transition-state theory on optB88-vdW//r2SCAN+rVV10 (no better than guessing on published processes) run on bare Mo(110) versus amorphous SiO2 with 4.1 OH per nm², initial uptake of triethylaluminium after the inhibitor aniline (100 Pa; a full layer wherever it stays), precursor at 10 Pa (remark: r2SCAN+rVV10 missed its lab check on sticking probabilities; first steps on ideal surfaces, not a film's selectivity; one patch of a glass that a learned potential made; the slab has a lower form; this approach missed its lab check on selectivity) finished: log10 of the uptake rate ratio of Mo(110) to SiO₂ at 150 °C = -6.6, log10 of the uptake rate ratio of Mo(110) to SiO₂ at 250 °C = -6.7, log10 of the uptake rate ratio of Mo(110) to SiO₂ at 350 °C = -6.7